zincite (OZn), nitrogen-on-oxygen substitution adjacent to an aluminum-on-zinc substitution ($\mathrm{N_{O}}$–$\mathrm{Al_{Zn}}$), charge 0, Cs symmetry, local vibrational mode: the 8th highest of 9, in a phonon gap
functional: r2SCAN
remark: its lab check passed, but had no case like this
wave number within the harmonic approximation: 317 cm⁻¹

Q³ α-cristobalite SiO$_{2}$(101) surface (4.9 SiOH nm⁻²), band of the symmetric N-H stretch of NH2 bonded to Hf and N (one mode per cell) at the reacting site after the step O-HfCl3* + N2H4 → O-HfCl2(NHNH2)* + HCl (earlier: HfCl4 binds at O-H and loses Cl as HCl), 1.6 nm² cell
functional: r²SCAN+rVV10
remark: such values missed their lab check in r2SCAN+rVV10; the product may have lower forms
wave number (harmonic): 3429 cm⁻¹
Morse estimate of the anharmonic vibrational wave number: 3263 cm⁻¹
harmonic wavenumber after deuteration (H → D): 2474 cm⁻¹

pristine Si(100) in the p(2×2) asymmetric-dimer structure, band of the umbrella of CH3 bonded to C (mixed with the wag of CH2 bonded to C and N; 5 modes per cell) at the reacting site after the step Hf(NEtMe)4 → Hf(NEtMe)3* + NEtMe*, 1.2 nm² cell
functional: r²SCAN+rVV10
remark: the product may have lower forms
intensity-weighted ⟨ν̃_harm⟩: 1377 cm⁻¹
harmonic wavenumber after deuteration (H → D): 1120 cm⁻¹

hydroxylated monoclinic HfO2(-111), with 2.3 terminal OH and 2.3 bridging OH per nm², band of the bend of OH bonded to Hf (mixed with the torsion of OH bonded to Hf; 2 modes per cell) at the reacting site before the step Mo(CO)6 → Mo(CO)5* + CO, 1.3 nm² cell
functional: PBEsol
remark: such values missed their lab check in r2SCAN+rVV10; less sure, as it couples to atoms that were held
intensity-weighted ⟨ν̃_harm⟩: 706 cm⁻¹

clean Si0.5Ge0.5(001)-2×1, band of the rock of SiH3 bonded to Si (mixed with the motion of the slab's own bonds; 2 modes per cell) at the reacting site after the step SiH4(g) → SiH3* + H* (at the two atoms of one dimer (bare Si and bare Si)), 2.5 nm² cell
functional: r²SCAN+rVV10
remark: the product may have lower forms
intensity-weighted ⟨ν̃_harm⟩: 517 cm⁻¹
harmonic wavenumber after deuteration (H → D): 409 cm⁻¹

anatase O$_{2}$Ti (space group I4$_{1}$/amd), interstitial hydrogen atom ($\mathrm{H_{i}}$), charge +1, Cs symmetry, local vibrational mode: the highest of 2, mainly a stretch of O-H
functional: r2SCAN
wave number within the harmonic approximation: 3572 cm⁻¹
harmonic vibrational frequency of the deuterated defect (H → D): 2598 cm⁻¹
harmonic wavenumber after ¹⁶O → ¹⁸O isotopic substitution of one oxygen atom 0.98 Å from the defect's hydrogen: 3561 cm⁻¹

α-Al$_{2}$O$_{3}$, carbon-on-oxygen substitution adjacent to a carbon-on-aluminum substitution ($\mathrm{C_{O}}$–$\mathrm{C_{Al}}$), charge -3, C1 symmetry, local vibrational mode: the only one, mainly a stretch of C-C
functional: r2SCAN
remark: its lab check passed, but had no case like this
wave number within the harmonic approximation: 1929 cm⁻¹
harmonic frequency with both ¹²C atoms of the defect replaced by ¹³C: 1853 cm⁻¹

bare AlN(10-10), band of the rock of CH3 bonded to Al and Si (mixed with the rock of CH3 bonded to Si; skeletal bend at Al bonded to four N; one mode per cell) at the reacting site after the step SiMe3(NMe2) → SiMe3* + NMe2*, 0.9 nm² cell
functional: rev-vdW-DF2
remark: the product may have lower forms
wave number (harmonic): 644 cm⁻¹